Computed values

According to r²SCAN, tetragonal CrPt4CuGa2 (P4/mmm) (remark: metallic, and in good metals electrons carry most of the heat) has a ratio of bulk modulus to shear modulus of 2.99, a P-wave velocity V_P of 4.44 km s⁻¹, a shear sound velocity of 2.13 km s⁻¹, a mean sound velocity v_m of 2.40 km s⁻¹, a characteristic Debye temperature Θ of 294 K and a minimum phonon thermal conductivity of 0.82 W/(m·K). At the r²SCAN level, trigonal PdIr2F9 (P321) shows a ratio of bulk modulus to shear modulus of 1.56, a P-wave velocity V_P of 3.18 km s⁻¹, a shear sound velocity of 1.87 km s⁻¹, a mean sound velocity v_m of 2.07 km s⁻¹, a characteristic Debye temperature Θ of 258 K and a minimum phonon thermal conductivity of 0.67 W/(m·K). According to r²SCAN, GeNb3(PO4)6 (R3) has a ratio of bulk modulus to shear modulus of 1.48, a P-wave velocity V_P of 6.07 km s⁻¹, a shear sound velocity of 3.62 km s⁻¹, a mean sound velocity v_m of 4.01 km s⁻¹, a characteristic Debye temperature Θ of 498 K and a minimum phonon thermal conductivity of 1.3 W/(m·K). According to r²SCAN, orthorhombic NbVCo (Amm2) (remark: metallic, and in good metals electrons carry most of the heat) has a ratio of bulk modulus to shear modulus of 2.70, a P-wave velocity V_P of 6.02 km s⁻¹, a shear sound velocity of 3.00 km s⁻¹, a mean sound velocity v_m of 3.36 km s⁻¹, a characteristic Debye temperature Θ of 416 K and a minimum phonon thermal conductivity of 1.2 W/(m·K). According to r²SCAN, rhombohedral Zr2V3Co (R-3m) (remark: metallic, and in good metals electrons carry most of the heat) has a ratio of bulk modulus to shear modulus of 2.90, a P-wave velocity V_P of 5.88 km s⁻¹, a shear sound velocity of 2.86 km s⁻¹, a mean sound velocity v_m of 3.21 km s⁻¹, a characteristic Debye temperature Θ of 381 K and a minimum phonon thermal conductivity of 1.0 W/(m·K). At the r2SCAN+rVV10 level, monoclinic BiF5 (bismuth pentafluoride) (C2/c) shows a ratio of bulk modulus to shear modulus of 1.58, a P-wave velocity V_P of 2.66 km s⁻¹, a shear sound velocity of 1.56 km s⁻¹, a mean sound velocity v_m of 1.73 km s⁻¹, a characteristic Debye temperature Θ of 212 K and a minimum phonon thermal conductivity of 0.55 W/(m·K). At the r2SCAN+rVV10 level, Ba4Ir (Cmmm) (remark: metallic, and in good metals electrons carry most of the heat) shows a ratio of bulk modulus to shear modulus of 2.29, a P-wave velocity V_P of 1.92 km s⁻¹, a shear sound velocity of 1.01 km s⁻¹, a mean sound velocity v_m of 1.13 km s⁻¹, a characteristic Debye temperature Θ of 90 K and a minimum phonon thermal conductivity of 0.16 W/(m·K). At the r²SCAN level, orthorhombic ScHfIr (Pnma) (remark: metallic, and in good metals electrons carry most of the heat) shows a ratio of bulk modulus to shear modulus of 3.35, a P-wave velocity V_P of 3.95 km s⁻¹, a shear sound velocity of 1.83 km s⁻¹, a mean sound velocity v_m of 2.06 km s⁻¹, a characteristic Debye temperature Θ of 225 K and a minimum phonon thermal conductivity of 0.57 W/(m·K). According to r²SCAN, monoclinic IrBiAs (P2_1/c) has a ratio of bulk modulus to shear modulus of 1.63, a P-wave velocity V_P of 4.37 km s⁻¹, a shear sound velocity of 2.54 km s⁻¹, a mean sound velocity v_m of 2.82 km s⁻¹, a characteristic Debye temperature Θ of 303 K and a minimum phonon thermal conductivity of 0.69 W/(m·K). At the r²SCAN level, monoclinic CuMgP4O12 (C2/c) shows a ratio of bulk modulus to shear modulus of 1.61, a P-wave velocity V_P of 6.19 km s⁻¹, a shear sound velocity of 3.61 km s⁻¹, a mean sound velocity v_m of 4.00 km s⁻¹, a characteristic Debye temperature Θ of 526 K and a minimum phonon thermal conductivity of 1.5 W/(m·K). At the r2SCAN+rVV10 level, triclinic C16H20CuN4O6 (P-1) shows a ratio of bulk modulus to shear modulus of 2.43, a P-wave velocity V_P of 4.32 km s⁻¹, a shear sound velocity of 2.23 km s⁻¹, a mean sound velocity v_m of 2.49 km s⁻¹, a characteristic Debye temperature Θ of 358 K and a minimum phonon thermal conductivity of 1.1 W/(m·K). At the r²SCAN level, orthorhombic Ca3Hg (Pnma) (remark: metallic, and in good metals electrons carry most of the heat) shows a ratio of bulk modulus to shear modulus of 2.28, a P-wave velocity V_P of 3.22 km s⁻¹, a shear sound velocity of 1.69 km s⁻¹, a mean sound velocity v_m of 1.89 km s⁻¹, a characteristic Debye temperature Θ of 172 K and a minimum phonon thermal conductivity of 0.34 W/(m·K). At the r²SCAN level, tetragonal Ir3PtGa4 (P4/mmm) (remark: metallic, and in good metals electrons carry most of the heat) shows a ratio of bulk modulus to shear modulus of 3.84, a P-wave velocity V_P of 4.45 km s⁻¹, a shear sound velocity of 1.96 km s⁻¹, a mean sound velocity v_m of 2.21 km s⁻¹, a characteristic Debye temperature Θ of 272 K and a minimum phonon thermal conductivity of 0.80 W/(m·K). According to r²SCAN, orthorhombic AgSCN (Pnnm) has a ratio of bulk modulus to shear modulus of 2.93, a P-wave velocity V_P of 2.82 km s⁻¹, a shear sound velocity of 1.36 km s⁻¹, a mean sound velocity v_m of 1.53 km s⁻¹, a characteristic Debye temperature Θ of 168 K and a minimum phonon thermal conductivity of 0.42 W/(m·K). According to r²SCAN, triclinic Mn3Se4 (P-1) (remark: metallic, and in good metals electrons carry most of the heat) has a ratio of bulk modulus to shear modulus of 1.86, a P-wave velocity V_P of 3.79 km s⁻¹, a shear sound velocity of 2.12 km s⁻¹, a mean sound velocity v_m of 2.36 km s⁻¹, a characteristic Debye temperature Θ of 254 K and a minimum phonon thermal conductivity of 0.58 W/(m·K). At the r²SCAN level, tetragonal Mg3Pd4In (I4/mmm) (remark: metallic, and in good metals electrons carry most of the heat) shows a ratio of bulk modulus to shear modulus of 3.90, a P-wave velocity V_P of 4.37 km s⁻¹, a shear sound velocity of 1.91 km s⁻¹, a mean sound velocity v_m of 2.16 km s⁻¹, a characteristic Debye temperature Θ of 254 K and a minimum phonon thermal conductivity of 0.71 W/(m·K).